1. isolated slab with 3 metal-atom layers built from bulk P21/c Hf0.5Zr0.5O2 in the (010) orientation, bare, with alternating planes of hafnium and zirconium: r2SCAN+rVV10 (remark: this method missed its lab check; it may have no barrier to the lower form; only metastable) change from the bulk in the spacing between cation layers 1 and 2 (counted from the face with the higher vacuum level) -0.5 %, change from the bulk in the spacing between cation layers 2 and 3 (counted from the face with the higher vacuum level) 1.4 %
2. freestanding (001)-oriented ZrO2 thin film 4 cation layers thick, cut from the ferroelectric orthorhombic Pca2_1 phase, polar c axis, 2 O replaced by 2 F apiece on each surface per 27 Å² cell, faces labeled by the as-cut polarization: r2SCAN+rVV10 (remark: not checked against measurements; the film left that phase as it relaxed, and what it became depends on the search) change from the bulk in the spacing between cation layers 1 and 2 (counted from the polarization's positive face) 11.0 %, change from the bulk in the spacing between cation layers 2 and 3 (counted from the polarization's positive face) -7.6 %, change from the bulk in the spacing between cation layers 3 and 4 (counted from the polarization's positive face) 11.0 %
3. freestanding (111)-oriented HfO2 thin film 5 cation layers thick, cut from the ferroelectric orthorhombic Pca2_1 phase, 3 adsorbed H2O per face in a 45 Å² cell, negative face given 1 H⁺ taken from the positive face, polar direction c: r2SCAN+rVV10 (remark: not checked against measurements) change from the bulk in the spacing between cation layers 1 and 2 (counted from the polarization's positive face) 0.3 %, change from the bulk in the spacing between cation layers 2 and 3 (counted from the polarization's positive face) 0.0 %, change from the bulk in the spacing between cation layers 3 and 4 (counted from the polarization's positive face) 0.0 %, change from the bulk in the spacing between cation layers 4 and 5 (counted from the polarization's positive face) -0.2 %
4. freestanding anatase-phase (I41/amd) TiO2 nanosheet with (112) faces and 6 cation layers, after adsorption of 2 H2O per 29 Å² on each of the two surfaces: r2SCAN+rVV10 (remark: not checked against measurements) change from the bulk in the spacing between cation layers 1 and 2 (counted from the surface, mean of both faces) -1.0 %, change from the bulk in the spacing between cation layers 2 and 3 (counted from the surface, mean of both faces) -0.1 %, change from the bulk in the spacing between cation layers 3 and 4 (counted from the surface, mean of both faces) -0.3 %
5. free-standing α-Ga2O3(0001) slab (corundum, R-3c) with 6 cation layers, pristine surface, indexed using lattice parameters 5.0, 5.0 and 13.4 Å: r2SCAN+rVV10 (remark: this method missed its lab check) change from the bulk in the spacing between cation layers 1 and 2 (counted from the surface, mean of both faces) -20.5 %, change from the bulk in the spacing between cation layers 2 and 3 (counted from the surface, mean of both faces) 2.5 %, change from the bulk in the spacing between cation layers 3 and 4 (counted from the surface, mean of both faces) 1.8 %
6. (100)-cut slab of alpha-PbO2-type SnO2 (Pbcn) with 6 cationic layers and vacuum on both sides, indexing cell 4.7 Å × 5.7 Å × 5.2 Å, HF uptake of 2 per 30 Å² per side: r2SCAN+rVV10 (remark: not checked against measurements) change from the bulk in the spacing between cation layers 1 and 2 (counted from the surface, mean of both faces) 0.1 %, change from the bulk in the spacing between cation layers 2 and 3 (counted from the surface, mean of both faces) 0.1 %, change from the bulk in the spacing between cation layers 3 and 4 (counted from the surface, mean of both faces) 0.1 %
7. free-standing (0001) film of 6 cation layers cut from hexagonal (P-3m1) La2O3, pristine surface, indexed using lattice parameters 3.9, 3.9 and 6.1 Å: r2SCAN+rVV10 (remark: this method missed its lab check) change from the bulk in the spacing between cation layers 1 and 2 (counted from the surface, mean of both faces) 0.1 %, change from the bulk in the spacing between cation layers 2 and 3 (counted from the surface, mean of both faces) 0.0 %, change from the bulk in the spacing between cation layers 3 and 4 (counted from the surface, mean of both faces) -0.2 %
8. free-standing α-Al2O3(01-12) slab (corundum, R-3c) with 8 cation layers, indexing cell 4.8 Å × 4.8 Å × 13.0 Å, HCl uptake of 1 per 24 Å² per side: r2SCAN+rVV10 (remark: not checked against measurements) change from the bulk in the spacing between cation layers 1 and 2 (counted from the surface, mean of both faces) 0.6 %, change from the bulk in the spacing between cation layers 2 and 3 (counted from the surface, mean of both faces) 0.8 %, change from the bulk in the spacing between cation layers 3 and 4 (counted from the surface, mean of both faces) -0.4 %, change from the bulk in the spacing between cation layers 4 and 5 (counted from the surface, mean of both faces) 0.0 %
9. a free-standing (0001) film of 4 cation layers cut from wurtzite (P63mc) ZnO, bare, faces named by its polarization as cut: r2SCAN+rVV10 (remark: this method missed its lab check; the film left that phase as it relaxed, and what it became depends on the search) change from the bulk in the spacing between cation layers 1 and 2 (counted from the polarization's positive face) -9.2 %, change from the bulk in the spacing between cation layers 2 and 3 (counted from the polarization's positive face) -6.4 %, change from the bulk in the spacing between cation layers 3 and 4 (counted from the polarization's positive face) -9.2 %
10. (001)-cut slab of alpha-PbO2-type GeO2 (Pbcn) with 8 cationic layers and vacuum on both sides, pristine surface, indexed using lattice parameters 4.3, 5.3 and 4.8 Å: r2SCAN+rVV10 (remark: this method missed its lab check) change from the bulk in the spacing between cation layers 1 and 2 (counted from the surface, mean of both faces) 1.9 %, change from the bulk in the spacing between cation layers 2 and 3 (counted from the surface, mean of both faces) 0.6 %, change from the bulk in the spacing between cation layers 3 and 4 (counted from the surface, mean of both faces) -0.2 %, change from the bulk in the spacing between cation layers 4 and 5 (counted from the surface, mean of both faces) 0.1 %